Calculated properties

Task: estimate the r²SCAN result for the coherent twin boundary with (111) as the twin plane in InP (indium monophosphide) (space group F-43m) (rotational twin, n-type, carrier concentration 10×10^20 cm^-3).
Answer: expansion normal to the fault plane -0.001 Å

Task: estimate the r²SCAN result for the intrinsic stacking fault on (111) in Cu (space group Fm-3m) (remark: rough).
Answer: expansion normal to the fault plane 0.01 Å